Calculated properties

compound & symmetry & system & functional & remark & vacuum work function [eV] \\
\hline
MnSe$_4$Sn & P2/m & 2D sheet, 3 layers & r2SCAN+rVV10 & doubtful & 5.87 \\